## rhombohedral Ag2VNbO6 (space group R3, #146), constrained to the Ag2TaNbO6 lattice
optB88-vdW results
remark: doubtful
hole effective mass (harmonic mean over directions): 2.816 m₀

## PbCdSSe (space group R3m)
GGA-PBE results
hole effective mass (harmonic mean over directions): 0.490 m₀

## orthorhombic LiC (space group Immm, #71)
HSE06@PBE results
computed energy band gap: 4.65 eV

## rhombohedral PbCaTi2O6 (space group R3m, #160)
GGA-PBEsol results
hole effective mass (harmonic mean over directions): 1.077 m₀

## monoclinic GaAl3PSb2As (space group Pm, #6)
GGA-PBEsol results
hole effective mass (harmonic mean over directions): 0.224 m₀

## tetragonal Sr2ZrSnO6 (space group P4/m, #83), +1% biaxial (110) strain at constant perpendicular cell length
HSE06@PBE results
computed energy band gap: 4.99 eV

## monoclinic InNbP2I2 (space group P2/m, #10), under an applied pressure of 3 GPa
PBE+D3(BJ) results
V/N: 24.1 Å³/atom

## orthorhombic Pb3SnTi2O9 (space group Pmm2, #25)
GGA-PBEsol results
me*: 0.58 m₀